first transition state in the aqueous oxidation of the Si-Si bond of SiF3-SiH3 (a cluster model of silicon) by H2O2 with NH3, 3 further explicit waters, etchant at 1 mol/L, its parts already together, multistep oxidation; at this point: Si-O forms; ωB97M-V/SMD//B3LYP-D4; bond order (Wiberg) of the Si–Si linkage to the departing fragment: 0.92; intrinsic atomic orbital partial charge on the central silicon atom: 1.65 e; leaving-silicon IAO charge: 0.33 e; Wiberg bond index of the forming Si–O bond: 0.21
second transition state in the aqueous cleavage of the Si-Si bond of SiF3-Si(SiH3)(GeH3)2 (a cluster model of SiGe) by HF, 3 further explicit waters, etchant at 1 mol/L, associative path; at this point: Si-Si breaks; ωB97M-V/SMD//B3LYP-D4; bond order (Wiberg) of the Si–Si linkage to the departing fragment: 0.15; intrinsic atomic orbital partial charge on the central silicon atom: 2.13 e; leaving-silicon IAO charge: -0.43 e
the second intermediate in the aqueous cleavage of the Si-Si bond of SiF3-SiH(SiH3)2 (a cluster model of silicon) by water, 3 further explicit waters, in pure water, associative path; at this point: adduct; ωB97M-V/SMD//B3LYP-D4; bond order (Wiberg) of the Si–Si linkage to the departing fragment: 0.82; intrinsic atomic orbital partial charge on the central silicon atom: 1.67 e; leaving-silicon IAO charge: -0.08 e
second intermediate in the aqueous cleavage of the Si-Si bond of SiH2-Si on an edge of a ten-atom cage cut from silicon and capped with H, as on a (100) face (a cluster model of silicon) by F⁻ with NH4⁺, 3 further explicit waters, etchant at 1 mol/L, its parts already together, associative path; at this point: with the bond broken and a new group on the center; ωB97M-V/SMD//B3LYP-D4; bond order (Wiberg) of the Si–Si linkage to the departing fragment: 0.05; intrinsic atomic orbital partial charge on the central silicon atom: 0.88 e; leaving-silicon IAO charge: -0.33 e; WBI(Si–F, new bond): 0.56
fourth transition state in the aqueous oxidation of the Si-Si bond of SiF3-SiF3 (a cluster model of silicon) by H2O2, 3 further explicit waters, etchant at 1 mol/L, multistep oxidation; at this point: Si-O forms and H transfer; ωB97M-V/SMD//B3LYP-D4; bond order (Wiberg) of the Si–Si linkage to the departing fragment: 0.80; intrinsic atomic orbital partial charge on the central silicon atom: 1.61 e; leaving-silicon IAO charge: 1.55 e; Wiberg bond index of the forming Si–O bond: 0.12
the second transition state in the aqueous oxidation of the Si-Si bond of SiF3-SiH3 (a cluster model of silicon) by H2O2 with NH3, 3 further explicit waters, etchant at 1 mol/L, its parts already together, multistep oxidation; at this point: H transfer; ωB97M-V/SMD//B3LYP-D4; bond order (Wiberg) of the Si–Si linkage to the departing fragment: 0.88; intrinsic atomic orbital partial charge on the central silicon atom: 1.65 e; leaving-silicon IAO charge: 0.29 e
intermediate in the aqueous cleavage of the Si-Si bond of Si(OH)2-Si on an edge of a ten-atom cage cut from silicon and capped with H, as on a (100) face (a cluster model of silicon) by HF with H3O⁺, 3 further explicit waters, etchant at 1 mol/L, its parts already together, associative path; at this point: adduct; ωB97M-V/SMD//B3LYP-D4; bond order (Wiberg) of the Si–Si linkage to the departing fragment: 0.73; intrinsic atomic orbital partial charge on the central silicon atom: 1.28 e; leaving-silicon IAO charge: -0.19 e; WBI(Si–F, new bond): 0.42
second transition state in the aqueous oxidation of the Si-Si bond of SiH(OH)-SiH2 in the ring SiH(OH)(SiH2)5 (a cluster model of amorphous silicon) by H2O2, 3 further explicit waters, etchant at 1 mol/L, multistep oxidation; at this point: Si-O forms, Si-Si breaks, O-O breaks and 2 H transfers; ωB97M-V/SMD//B3LYP-D4; bond order (Wiberg) of the Si–Si linkage to the departing fragment: 0.71; intrinsic atomic orbital partial charge on the central silicon atom: 0.85 e; leaving-silicon IAO charge: 0.14 e
intermediate in the aqueous cleavage of the Si-Si bond of SiF2-Si on an edge of a ten-atom cage cut from silicon and capped with H, as on a (100) face (a cluster model of silicon) by water (helped by H3PO4), 3 further explicit waters, etchant at 1 mol/L, associative path; at this point: adduct; ωB97M-V/SMD//B3LYP-D4; bond order (Wiberg) of the Si–Si linkage to the departing fragment: 0.90; intrinsic atomic orbital partial charge on the central silicon atom: 1.20 e; leaving-silicon IAO charge: -0.02 e; WBI(Si–O, new bond): 0.67
second intermediate in the aqueous oxidation of the Si-Si bond of Si(OH)2-Si on an edge of a ten-atom cage cut from silicon and capped with H, as on a (100) face (a cluster model of silicon) by H2O2 with HCl, 3 further explicit waters, etchant at 1 mol/L, its parts already together, multistep oxidation; at this point: adduct; ωB97M-V/SMD//B3LYP-D4; bond order (Wiberg) of the Si–Si linkage to the departing fragment: 0.90; intrinsic atomic orbital partial charge on the central silicon atom: 1.06 e; leaving-silicon IAO charge: 0.00 e